DFT results

orthorhombic germanium telluride, +3% biaxial strain in the (001) plane, other dimensions held by rVV10 -> energy relative to the unstrained cell 11.35 meV/atom, mean in-plane stress, positive in tension 1.880 GPa
LiSb3O4Cl2 (Amm2), +1% biaxial strain in the (100) plane by AM05 -> energy relative to the unstrained cell 0.970 meV/atom, mean in-plane stress, positive in tension 1.136 GPa
Ge3Si2C (No. 119), +1% biaxial strain in the (001) plane, other dimensions held by PET-MAD-S 1.6 (machine-learned potential) -> energy relative to the unstrained cell 2.477 meV/atom, mean in-plane stress, positive in tension 2.158 GPa
6H-silicon carbide, +2% biaxial strain in the (11-20) plane by GFN1-xTB (tight binding) -> energy relative to the unstrained cell 12.45 meV/atom, mean in-plane stress, positive in tension 8.631 GPa
B3N2P (Imm2), -1% biaxial strain in the (100) plane by PET-MAD-S 1.6 (machine-learned potential) -> energy relative to the unstrained cell 3.240 meV/atom, mean in-plane stress, positive in tension -6.970 GPa
SnKH (No. 40), -3% biaxial strain in the (001) plane, other dimensions held by GGA-PBEsol -> energy relative to the unstrained cell 8.283 meV/atom, mean in-plane stress, positive in tension -1.660 GPa
Sc2RuPt (P4/mmm), +2% biaxial strain in the (100) plane by HSE -> energy relative to the unstrained cell 13.38 meV/atom, mean in-plane stress, positive in tension 6.250 GPa
α-ZnP2 (P43212), -2.25% uniaxial strain along [001], other dimensions held by GGA-PBEsol -> energy relative to the unstrained cell 4.131 meV/atom, uniaxial stress, positive in tension -3.071 GPa